## Al(N(CH3)2)Cl* → AlCl* + N(CH3)2* on the Al-terminated NiAl(100) surface
rev-vdW-DF2 results
length of the breaking Al-N bond in the transition state: 2.99 Å
ν_imag of the transition state (magnitude, slab frozen): 141 cm-1
net Bader charge on the adsorbate in the activated complex: -1.15 e
ZPE(TS) − ZPE(reactant state): -0.06 eV

## reaction Al(CH3CH(CH2)CH3)(iPr-amd)* → Al(CH3CH(CH2)CH3)* + iPr-amd* on Al/Cu-terminated θ-CuAl2(101), iPr-amd: N,N'-diisopropylacetamidinate
rev-vdW-DF2 results
remark: the barrier may be too low, as DFT didn't follow the whole path
length of the breaking Al-N bond in the transition state: 2.90 Å
ν_imag of the transition state (magnitude, slab frozen): 51 cm-1
net Bader charge on the adsorbate in the activated complex: -0.31 e
ZPE(TS) − ZPE(reactant state): -0.02 eV